Simulation summary

When rocksalt CTa is calculated with GGA-PBE, the D(E) averaged from about 0.2 eV below to about 0.2 eV above EF is 0.321 states/eV per atom, the mean Fermi speed is 9.443 10⁵ m/s, the arithmetic mean of the Voigt and Reuss shear moduli is 223.7 GPa, the E_VRH is 546.8 GPa, the C11 is 732.5 GPa and the C12 is 126.1 GPa. When CTa (Fm-3m) is measured, the shear modulus is 221 GPa, the Young's modulus is 579 GPa, the C11 is 550 GPa (B1, single crystal, neutron data) and the C12 is 150 GPa (B1, single crystal, neutron data).
When Ge₂PbSi (#25) (uniaxial [100] strain of +4.5%) is calculated with GGA-PBE, the cell length a is 4.391 Å, the b-axis length is 4.236 Å, the cell length c is 5.981 Å, the density is 5.680 g/cm^3, the mean NN distance is 2.577 Å and the shortest Pb–X distance (X in the first shell) is 2.683 Å.